When the reaction O-H* + Fe(iPr-amd)2 → O-Fe(iPr-amd)* + HiPr-amd (first ligand exchange; iPr-amd = N,N'-diisopropylacetamidinato) on α-cristobalite SiO2(101) with 4.9 single silanols per nm² (1.63 nm² cell) is calculated with transition-state theory on ωB97M-V//r2SCAN+rVV10 (remark: r2SCAN+rVV10 missed its lab check on barriers; the products lie above the transition state), the log10 of the rate constant of crossing the barrier in s⁻¹ (from the adsorbed state, 100 °C) is 10.1, the log10 of the rate constant of crossing the barrier in s⁻¹ (from the adsorbed state, 200 °C) is 10.6, the log10 of the rate constant of crossing the barrier in s⁻¹ (from the adsorbed state, 300 °C) is 11.0 and the log10 of the rate constant of crossing the barrier in s⁻¹ (from the adsorbed state, 400 °C) is 11.2.

We ran transition-state theory on HSE06-D3(BJ)//r2SCAN+rVV10 on the reaction N-H* + Sb(OEt)3 → N-Sb(OEt)2* + EtOH (first ligand exchange) on β-Si<sub>3</sub>N<sub>4</sub>(0001) surface with 6.0 NH<sub>2</sub>/nm² and 6.0 NH/nm² (1.50 nm² cell) (remark: r2SCAN+rVV10 missed its lab check on barriers) and found that its log10 of the rate constant of crossing the barrier in s⁻¹ (from the adsorbed state, 100 °C) is 1.1, its log10 of the rate constant of crossing the barrier in s⁻¹ (from the adsorbed state, 200 °C) is 3.5, its log10 of the rate constant of crossing the barrier in s⁻¹ (from the adsorbed state, 300 °C) is 5.1 and its log10 of the rate constant of crossing the barrier in s⁻¹ (from the adsorbed state, 400 °C) is 6.2.

When the reaction Ge-H* + Si2Cl6 → Ge-Si(SiCl3)Cl2* + HCl (ligand exchange on a hydrogen-ended surface; SiCl3 = trichlorosilyl) on Ge(111) whose outermost Ge atoms each hold one H (1.25 nm² cell) is calculated with transition-state theory on HSE06-D3(BJ)//r2SCAN+rVV10 (remark: not checked against measurements), the log10 of the rate constant of crossing the barrier in s⁻¹ (from the adsorbed state, 300 °C) is -4.8 and the log10 of the rate constant of crossing the barrier in s⁻¹ (from the adsorbed state, 400 °C) is -2.2.

We ran transition-state theory on HSE06-D3(BJ)//r2SCAN+rVV10 with a ωB97M-V cluster correction on the reaction SiH3Cl(g) → SiH2Cl* + H* (dissociative adsorption) at the two atoms of the upper terrace's last dimer (bare Si and bare Si) on otherwise hydrogen-terminated Si(001) 2x1 surface with rebonded SB-type steps (4.73 nm² cell) (remark: r2SCAN+rVV10 missed its lab check on barriers) and found that its log10 of the rate constant of crossing the barrier in s⁻¹ (from the adsorbed state, 800 °C) is 9.5 and its log10 of the rate constant of crossing the barrier in s⁻¹ (from the adsorbed state, 1000 °C) is 9.7.

We ran transition-state theory on RPBE//r2SCAN+rVV10 on the etch step (*Si)2(*SiH)GeF + HF(g) → (*Si)2GeF2 + *SiH2 (HF breaking the Ge-Si dimer bond) on Si<sub>0.5</sub>Ge<sub>0.5</sub>(100) 2×1 with a single H bonded to each dimer atom (at a site where one Ge atom starts bonded to F at 1.76, Si at 2.40, Si at 2.41, Si at 2.45 Å, 1.22 nm² cell) (remark: r2SCAN+rVV10 missed its lab check on barriers; one random arrangement of the alloy) and found that its log10 of the rate constant of crossing the barrier in s⁻¹ (from the adsorbed state, 25 °C) is -12.4.